{"compound": "wurtzite AlN", "system": "Pd atom occupying an Al lattice site, M_tot = 1 μ_B at q = -2, M_tot = 0 μ_B at q = -3", "method": "HISS", "generalized coordinate change ΔQ, charge states -2/-3 [amu^½ Å]": 4.15, "max. atomic displacement, -2/-3 [angstrom]": 0.35}
{"compound": "Ti at the Ir(111)/α-Al2O3(0001) coincidence interface with Al-terminated α-Al2O3", "system": "most favourable interstitial site, a single solute atom per 0.77 nm², 3:1 in-plane cell ratio, misoriented by 30°, Al2O3 strained -1.1%/-1.1%", "method": "DFT (r2SCAN)", "remark": "not checked against measurements; an idealized interface, with no sites tried inside the Al2O3; the cell's two interfaces act on each other across the thin layer", "solute segregation energy, referenced to a substitutional site in bulk Ir (negative values favour segregation) [eV]": 0.44}